First-principles data

[r2SCAN] PbZn2PSb (space group P4mm), at 2 GPa: density of states within about 0.2 eV of the Fermi level = 0.368 states/eV per atom
[PBE+D3(BJ)] hexagonal tungsten disulphide (WS2) (space group #194): elastic constant C13 = 10.64 GPa, elastic constant C33 = 66.43 GPa, elastic constant C44 = 21.80 GPa, Poisson's ratio (Hill average) = 0.199
[PBE+D4] tetragonal Mg4As2S (space group #123): density of states within about 0.2 eV of the Fermi level = 0.375 states/eV per atom
[MS2] tetragonal CePdGa6 (space group #123) (remark: doubtful): density of states within about 0.2 eV of the Fermi level = 0.792 states/eV per atom, spin polarisation near the Fermi level = 58.85 %